DFT results

Formula  Space group  Theory  Remark  Result
Sc2Te  C2/m  r2SCAN+rVV10  -  largest atomic moment 0.44 μB; magnetisation 0.00 T; size of the spin polarisation at Fermi level 0.00 %; lead of parallel spins over the best other order -21 meV per magnetic atom
orthorhombic perovskite strontium molybdate(IV)  Imma  r2SCAN  -  largest atomic moment 0.80 μB; magnetisation 0.00 T; size of the spin polarisation at Fermi level 0.00 %; lead of parallel spins over the best other order -109 meV per magnetic atom
InCr4Se8  F-43m  r2SCAN  -  largest atomic moment 2.88 μB; magnetisation 0.43 T; size of the spin polarisation at Fermi level 100 %; lead of parallel spins over the best other order 19 meV per magnetic atom
Ti2Ge  Pnma  r2SCAN  the magnetic order is undecided  largest atomic moment 0.67 μB; magnetisation 0.00 T; size of the spin polarisation at Fermi level 0.00 %; lead of parallel spins over the best other order -3 meV per magnetic atom
NiIrCl6  P-31c  r2SCAN+rVV10  -  largest atomic moment 1.49 μB; magnetisation 0.07 T; size of the spin polarisation at Fermi level 100 %; lead of parallel spins over the best other order 17 meV per magnetic atom
GdFe2GeC  Cmcm  r2SCAN  -  largest atomic moment 6.97 μB; magnetisation 0.00 T; size of the spin polarisation at Fermi level 0.00 %; lead of parallel spins over the best other order -125 meV per magnetic atom
YFeW2O8  P-1  r2SCAN+U  the magnetic order is undecided  largest atomic moment 3.40 μB; magnetisation 0.25 T; lead of parallel spins over the best other order -16 meV per magnetic atom
Sc32CrSb31  Im-3m  r2SCAN  -  largest atomic moment 4.10 μB; magnetisation 0.11 T; size of the spin polarisation at Fermi level 49 %
Tc2Fe3Al4  P-3m1  r2SCAN  -  largest atomic moment 2.75 μB; magnetisation 0.35 T; size of the spin polarisation at Fermi level 6 %; lead of parallel spins over the best other order -36 meV per magnetic atom
Fe7Ge3  R-3m  r2SCAN+rVV10  -  largest atomic moment 2.80 μB; magnetisation 1.60 T; size of the spin polarisation at Fermi level 46 %; lead of parallel spins over the best other order 26 meV per magnetic atom
La4RhSi5O18  P1  r2SCAN  the magnetic order is undecided  largest atomic moment 0.45 μB; magnetisation 0.03 T; lead of parallel spins over the best other order 0.0 meV per magnetic atom
RhSn7W8O32  C2  r2SCAN  -  largest atomic moment 1.97 μB; magnetisation 0.00 T; lead of parallel spins over the best other order -1 meV per magnetic atom